| crystal | case | method | remark | result |
|---|---|---|---|---|
| CCHCHC on Ru(0001) with 9.8 preadsorbed O atoms per nm² | 1.02 nm² cell | RPBE//rev-vdW-DF2 | the same calculation in rev-vdW-DF2 missed its lab check on clean surfaces | formation energy w.r.t. CH₄(g) + H₂(g) 6.35 eV; adsorption energy relative to that on the clean surface (positive = destabilized) 1.55 eV |
| adsorbed C2 on Si–Ti-terminated C54-TiSi₂(131) (lattice constants ordered a < b < c) | - | rev-vdW-DF2 | this method missed its lab check | formation energy w.r.t. CH₄(g) + H₂(g) 2.83 eV |